r²SCAN predicts that interstitial H in amorphous Sn-Zn oxide (Sn:Zn = 1:1) (mean over sites) (remark: a learned potential made the glass; not checked against measurements; the RPA puts such levels lower in energy) has a transition level below conduction band (+1/-1, counting only the hydride at -1) of -1.23 eV.
HSE06 gives K on Zr's site in HfZrO4 (space group P21) (an ordered alloy) (remark: the carriers may be the host's own; a charge may not be stable) a highest stable charge of 3 e.
HSE06 predicts that F on C's site next to Ge on Si's site in 4H-SiC (space group P63mc) (in its lowest form at each charge) (remark: not checked against measurements) has a relaxation volume (charge 0) of 8.4 Å³, a slope of the formation energy with tensile biaxial strain in the (001) plane (charge 0) of -92 meV/%, a slope of the formation energy with tensile strain under uniaxial stress along [100] (charge 0, minimum over orientations) of -98 meV/% and a slope of the formation energy with tensile strain under uniaxial stress along [100] (charge 0, maximum over orientations) of 83 meV/%.
HSE06 gives Se on N's site in β-Si3N4 (space group P63/m) (charge -2, spin 1/2, on the N site with 3 Si at a mean 1.74 Å, about C1 symmetry, nucleus: Si with 4 N at 1.69 to 1.75 Å, 5.53 Å from the atom with the most spin) (remark: this charge is never the stable one; the isotropic part lacks core polarization) a principal ²⁹Si hyperfine value (smallest in size) of -18.2 MHz, a principal ²⁹Si hyperfine value (middle in size) of -18.4 MHz and a principal ²⁹Si hyperfine value (largest in size) of -21.3 MHz.
HSE06 predicts that an Al–F defect pair (AlGe–FO) in hexagonal GeO₂ (charge +1, spin 1/2, about C1 symmetry, nucleus: Ge with 4 O at 1.73 to 1.75 Å, 4.03 Å from the atom with the most spin) (remark: HSE06, which gave the structure, may spread the hole too far; the isotropic part lacks core polarization) has a principal ⁷³Ge hyperfine value (smallest in size) of 2.58 MHz, a principal ⁷³Ge hyperfine value (middle in size) of 2.81 MHz and a principal ⁷³Ge hyperfine value (largest in size) of 2.89 MHz.
r2SCAN ΔSCF gives a Ca–F defect pair (CaGa–FN) in GaN (charge +1, atom: Ca with 3 N at 2.21 to 2.24 Å and 1 F at 2.22 Å, part of the defect) (remark: such values missed their lab check, which had only other elements) a core-level Ca 2p binding-energy shift (relative to Ca on Ga's site at charge -1) of 1.62 eV, an initial-state part of the Ca 2p shift (relative to Ca on Ga's site at charge -1) of 1.61 eV and a final-state (screening) part of the Ca 2p shift (relative to Ca on Ga's site at charge -1) of 0.01 eV.
LAK predicts that Mg3Pt (space group P63cm) (r2SCAN structure) has a mean Fermi velocity of 6.73 ×10⁵ m/s.
r2SCAN molecular dynamics predicts that a recoil event initiated on the sulfur sublattice of WS₂ (2H polytype, bonded to 3 W, 150-atom cell at 0 K, at r2SCAN+rVV10's lattice, kicked about 3° off [000-1], 128° from pointing at a bonded neighbour, on a line that passes 0.2 Å from the W atom 4.7 Å ahead, one trajectory after a recoil of 9.09 eV) has a kinetic energy of the struck atom (at 4.37 fs) of 8.42 eV, a kinetic energy of the struck atom (at 5.95 fs) of 7.96 eV, a kinetic energy of the struck atom (at 9.26 fs) of 6.90 eV, a kinetic energy of the struck atom (at 12.83 fs) of 5.74 eV, a kinetic energy of the struck atom (at 18.92 fs) of 3.95 eV and a kinetic energy of the struck atom (at 26.47 fs) of 2.21 eV.
ωB97M-V//ωB97X-D3(BJ) gives the reactant complex of the gas-phase protolysis MoO2(OH)Br + H2O → MoO2(OH)2 + HBr (singlet) (remark: not checked against measurements) an enthalpy at 298 K relative to the separated reactants of -38.7 kJ/mol.
r²SCAN predicts that an O atom (bonded to 1 Ga and 3 Zn; 2.71 Å from the defect) at an O vacancy with one H 2.1 Å away (charge -1; as H on metal; the missing O was bonded to 1 Ga and 2 Zn; the metals nearest to the vacant site are Ga at 1.5 Å, Zn at 1.6 Å, Zn at 1.9 Å, Ga at 3.3 Å and Zn at 3.4 Å) in amorphous mixed oxide of indium, gallium and zinc in the atomic proportions 1:1:4 (remark: not checked against measurements; a learned potential made the glass; it may ionize in a larger cell; metals trap two of the electrons, and in HSE06 such forms are almost never as stable as charge +1; without the cell's charged background, about 0.2 eV higher per unit of positive charge; with the core hole its sign may differ) has an initial-state O 1s binding-energy shift (relative to its element's mean in the defect-free film) of -0.60 eV and an initial-state O 1s binding-energy shift (relative to the same atom without the defect) of -0.22 eV.
r2SCAN + T-matrix and Boltzmann transport gives vanadium substituting for Zn in ZnO (charge +1, 2 unpaired electrons, no free-carrier scattering, 1e20 defects/cm³) (remark: this method missed its lab check on dopants that give free carriers; the defect's scattering is probably a little low; leaves out scattering by the defect's spin or reorientation) a lattice thermal conductivity at 300 K (perpendicular to c) of 42.8 W/(m K) and a lattice thermal conductivity at 300 K (along c) of 45.5 W/(m K).
r2SCAN ΔSCF gives an O atom (neighbours Ga at 1.86 Å (which has 3 O), In at 2.13 Å (5 O), In at 2.21 Å (5 O); 1.88 Å from the defect) at an O vacancy with one H 3.6 Å away (charge -1; as H on metal; the missing O was bonded to 3 In and 1 Ga; the metals nearest to the vacant site are Ga at 1.3 Å, In at 1.7 Å, In at 2.6 Å, In at 2.6 Å and In at 3.7 Å) in a-InGaO (In:Ga = 3:1) (remark: not checked against measurements; a learned potential made the glass; metals trap two of the electrons, and in HSE06 such forms are almost never as stable as charge +1; without the cell's charged background, about 0.2 eV higher per unit of positive charge) a core-level O 1s binding-energy shift (relative to its element's mean in the defect-free film) of -0.59 eV.
ωB97M-V//r2SCAN+rVV10 gives the reaction Mg* + 2 Cl* + 2 CH3COOH(g) → Mg vacancy + Mg(CH3COO)2(g) + 2 HCl(g) at a top Mg atom (originally bonded to 5 Cl) on MgCl₂(101̄4) (1.56 nm² cell) (remark: r2SCAN+rVV10 missed its lab check on which materials etch) an overall reaction energy per atom removed of 2.92 eV.
PBEsol on HSE06 geometries predicts that interstitial vanadium (V, which isn't a vacancy) in diamond-cubic Ge (space group Fd-3m) (at the measured lattice, charge +1, spin 2, about Td symmetry, nucleus: Ge with 4 Ge at 2.45 Å, 6.33 Å from the atom with the most spin, mean of 24 alike) (remark: not a gapped ground state in this method; the isotropic part lacks core polarization) has an isotropic ⁷³Ge hyperfine coupling a of -1.71 MHz and an axial ⁷³Ge hyperfine coupling b (A∥ = a + 2b) of -0.03 MHz.
rev-vdW-DF2 predicts that Ta(CH₃)(NH)Cl₂* decomposition to Ta(CH₃)Cl₂* and NH* over the N-terminated (101̄1) facet of epsilon-TaN (remark: the saddle has no imaginary mode on a rigid slab; the barrier may be far too high, as the path may not begin at the reactant's lowest pose) has a Ta-N distance in the transition state (breaking bond) of 2.87 Å, a net Bader charge on the adsorbate in the transition state of -0.82 e and a zero-point correction to the forward barrier of -0.03 eV.
r2SCAN+rVV10 predicts that the reaction HF(g) → F(surface) + 1/2 H2(g) on F-covered Nb(110) at a coverage of 3.3 F atoms/nm², starting from the clean surface (0.92 nm² cell) (remark: this method missed its lab check) has a mean reaction energy (from zero up to this coverage) of -2.33 eV.
PBE0-D3(BJ)//ωB97X-D3(BJ) predicts that the reactant complex of the gas-phase ligand exchange Ni(tmeda)Cl2 + AlI3 → Ni(tmeda)ClI + AlClI2 (triplet; tmeda: tetramethylethylenediamine) (remark: not checked against measurements) has an enthalpy at 298 K relative to the separated reactants of -127.5 kJ/mol.
HSE06 gives interstitial F next to interstitial H in bixbyite In2O3 (space group Ia-3) (net spin 1 μB at charge +1 and 0 μB at charge 0) (remark: such energies were too low in their lab check) a vertical emission energy if radiative (electron capture at charge +1) of 1.30 eV.
r²SCAN gives the recoil ejection of Ru from the surface of bare Ru(10-10) (kick along the outward normal to the Ru atom, which has 8 Ru-Ru bonds to the surface and is outermost, 0.92 nm² cell at 0 K) (remark: this method missed its lab check on differences between elements' cohesive energies; r2SCAN probably overstates the slab's magnetism) a frozen-atom removal energy (to take neutral Ru far away with every atom frozen) of 7.68 eV.
r²SCAN predicts that Au on Zr's site in monoclinic ZrO2 (space group P21/c) (net spin 0 μB at charge -1 and 1 μB at charge -2) (remark: such values missed their lab check) has a relaxation energy (charge -1, from the geometry of charge -2) of 1.15 eV, a Huang Rhys factor (charge -1, from the geometry of charge -2) of 23, an effective phonon energy (charge -1, along the -1/-2 configuration coordinate) of 45 meV, a relaxation energy (charge -2, from the geometry of charge -1) of 1.16 eV, a Huang Rhys factor (charge -2, from the geometry of charge -1) of 25 and an effective phonon energy (charge -2, along the -1/-2 configuration coordinate) of 40 meV.
B3LYP-D4/C-PCM predicts that transition state 2 of the aqueous-phase Zr(OH)₃-OZr(OH)₃ + HF reaction (Zr–O scission, cluster model of ZrO₂) (1 further explicit water, etchant at 1 mol/L, a path on which the metal first binds the new group; at this point: H transfer) has a Zr-O distance (bond to the leaving group) of 2.012 Å and a magnitude of the imaginary frequency of 1218 cm-1.
r²SCAN predicts that an O atom (bonded to 1 In, 1 Ga and 2 Zn; 3.69 Å from the defect) at an O vacancy (charge 0; the missing O was bonded to 3 Ga; nearest metals Ga at 1.6 Å, Ga at 2.5 Å, Zn at 2.6 Å, Ga at 2.6 Å and Ga at 3.3 Å) in amorphous In-Ga-Zn oxide (In:Ga:Zn = 1:3:2) (remark: such values missed their lab check; a learned potential made the glass) has a quadrupole coupling C_Q of ¹⁷O of 3.73 MHz and a field-gradient asymmetry η of 0.08.
r2SCAN+rVV10//rev-vdW-DF2 predicts that CoCl₂ adsorbed on the N(CH₃)₂-precovered Si-terminated CoSi₂(111) surface (3.6 N(CH₃)₂/nm²) (1.12 nm² cell) (remark: the same calculation in rev-vdW-DF2 missed its lab check on clean surfaces) has an adsorption energy (negative if bound) of -2.82 eV and a change in adsorption energy from the clean surface (positive if weaker) of 0.17 eV.
harmonic transition-state theory on RPBE//rev-vdW-DF2 predicts that the reaction Rh(acac)(cod)* → Rh(acac)* + cod* on Rh(111) precovered with 5.7 CO per nm² (1.57 nm² cell, acac: acetylacetonate, cod: 1,5-cyclooctadiene) (remark: only an estimate, as no saddle converged; may be too fast, as any rise to the separated fragments isn't counted) has a log10 of the reaction probability per collision from the gas (300 °C, if the layer doesn't block it) of -39.7.